Computed values

Calculations on a neutral oxygen interstitial defect in C15 NaPt$_{2}$ (24-atom cell, Pt-rich growth conditions) with rSCAN (remark: doubtful: it includes the strain energy of another functional's geometry) yield a defect formation enthalpy ΔH$_{f}$ of 0.4 eV.
With PBE, we obtain for a neutral Se-on-As antisite in LiAsSe2 (C2/m) (32-atom cell, from the pure elements) (remark: doubtful: it includes the strain energy of another functional's geometry) a defect formation enthalpy ΔH$_{f}$ of 0.8 eV.
Calculations on a neutral palladium vacancy defect in half-Heusler HfPdSn (relative to the pure elements, supercell of 24 atoms) with LDA yield a defect formation enthalpy ΔH$_{f}$ of 3.1 eV.
Calculations on a neutral nitrogen vacancy defect (next to 3 Al and 3 Y) in AlN$_{3}$ScY (#156) (relative to the pure elements, supercell of 24 atoms) with PET-OMat-S+D3(BJ) (machine-learned potential) yield a defect formation enthalpy ΔH$_{f}$ of 3.7 eV.
Calculations on a neutral fluorine interstitial defect in O1-nickel dioxide (27-atom cell, Ni-rich growth conditions) with r2SCAN+rVV10 yield a defect formation enthalpy ΔH$_{f}$ of 2.2 eV.
With PBEsol, we obtain for a neutral S-on-C antisite in B2CS (R3m) (28-atom cell, from the pure elements) a defect formation enthalpy ΔH$_{f}$ of 1.3 eV.
With PET-OMat-S (machine-learned potential), we obtain for a neutral Zn vacancy in zinc-blende ZnS (F-43m) (32-atom cell, Zn-rich) a defect formation enthalpy ΔH$_{f}$ of 4.2 eV.
Calculations on a neutral tellurium vacancy defect (next to 3 Sb) in a sheet of Bi$_{2}$Sb$_{2}$Se$_{3}$Te$_{3}$ (relative to the pure elements, supercell of 20 atoms) with PBE yield a defect formation enthalpy ΔH$_{f}$ of 1.2 eV.
With PET-MAD-S 1.6 (machine-learned potential), we obtain for a neutral hydrogen interstitial defect in BiPd (#194) (32-atom cell, Pd-rich growth conditions) a defect formation enthalpy ΔH$_{f}$ of 0.7 eV.
Calculations on a neutral copper interstitial defect in ordered AlSe$_{0.75}$S$_{0.25}$ (#156) (relative to the pure elements, supercell of 32 atoms) with PBE (remark: doubtful: it includes the strain energy of another functional's geometry) yield a defect formation enthalpy ΔH$_{f}$ of 1.0 eV.
With WC, we obtain for a neutral O vacancy (site 2 of 2) in Li2TaNbO6 (R3) (40-atom cell, from the pure elements) (remark: doubtful: it includes the strain energy of another functional's geometry) a defect formation enthalpy ΔH$_{f}$ of 6.4 eV.
Calculations on a neutral native lead interstitial in Ag$_{5}$O$_{6}$PbSn (#149) (relative to the pure elements, supercell of 26 atoms) with r2SCAN yield a defect formation enthalpy ΔH$_{f}$ of 1.1 eV.
Calculations on a neutral germanium vacancy defect (4-fold site) in Be$_{2}$CaGe$_{2}$ (#129) (relative to the pure elements, supercell of 30 atoms) with MACE-MPA-0 (machine-learned potential) yield a defect formation enthalpy ΔH$_{f}$ of 0.7 eV.
With SevenNet-l3i5 (machine-learned potential), we obtain for a neutral sulfur-on-selenium antisite (site 2 of 2) in ordered CdS$_{0.5}$Se$_{0.5}$ (#156) (relative to the pure elements, supercell of 32 atoms) a defect formation enthalpy ΔH$_{f}$ of 0.0 eV.
Calculations on a neutral O vacancy (site 2 of 2) in MgSb2O6 (P42/mnm) (36-atom cell, from the pure elements) with MACE-MPA-0+D3(BJ) (machine-learned potential) yield a defect formation enthalpy ΔH$_{f}$ of 4.2 eV.
With r2SCAN, we obtain for a neutral silicon vacancy defect (next to 2 C) in CSi$_{3}$ (#115) (32-atom cell, C-rich growth conditions) a defect formation enthalpy ΔH$_{f}$ of 1.4 eV.
Calculations on a neutral indium-on-copper antisite (site 3 of 4) in Cu$_{7}$InO$_{4}$ (#12) (relative to the pure elements, supercell of 24 atoms) with PBE+D3(BJ) (remark: doubtful: it includes the strain energy of another functional's geometry) yield a defect formation enthalpy ΔH$_{f}$ of -0.2 eV.
Calculations on a neutral sulfur-on-selenium antisite in ordered ZnS$_{0.5}$Se$_{0.5}$ (#115) (relative to the pure elements, supercell of 32 atoms) with PBEsol yield a defect formation enthalpy ΔH$_{f}$ of -0.3 eV.
Calculations on a neutral aluminum vacancy defect in CsCl-type ruthenium aluminide (32-atom cell, Ru-rich growth conditions) with PBE (remark: doubtful: it includes the strain energy of another functional's geometry) yield a defect formation enthalpy ΔH$_{f}$ of 2.9 eV.
With r2SCAN, we obtain for a neutral Ar interstitial in La3AgSiS7 (P63) (24-atom cell, from the pure elements) a defect formation enthalpy ΔH$_{f}$ of 3.0 eV.
With PBEsol+D3, we obtain for a neutral P interstitial in Al5PAs4 (R3m) (30-atom cell, from the pure elements) (remark: doubtful: it includes the strain energy of another functional's geometry) a defect formation enthalpy ΔH$_{f}$ of 2.3 eV.
With SevenNet-0 (machine-learned potential), we obtain for a neutral As interstitial in CdAs2O6 (P-31m) (27-atom cell, from the pure elements) a defect formation enthalpy ΔH$_{f}$ of 3.7 eV.
Calculations on a neutral tin-on-cadmium antisite in CdPt$_{2}$Sn (#187) (relative to the pure elements, supercell of 32 atoms) with LAK (remark: doubtful: it includes the strain energy of another functional's geometry) yield a defect formation enthalpy ΔH$_{f}$ of -0.5 eV.
With r2SCAN, we obtain for a neutral Hf vacancy (site 1 of 2) in Hf3ZrO8 (Amm2) (24-atom cell, from the pure elements) a defect formation enthalpy ΔH$_{f}$ of 17.2 eV.